| Compound | Space group | Functional | Result |
|---|---|---|---|
| Rb2BiF5 | Pnma | r2SCAN | mean Bader charge (Rb) 0.91 e; mean Bader charge (Bi) 2.23 e; mean Bader charge (F) -0.81 e |
| tetragonal CuLaNiSi₂ | I-4m2, No. 119 | r2SCAN | mean Bader charge (La) 1.52 e; mean Bader charge (Ni) -0.46 e; mean Bader charge (Cu) -0.31 e; mean Bader charge (Si) -0.37 e |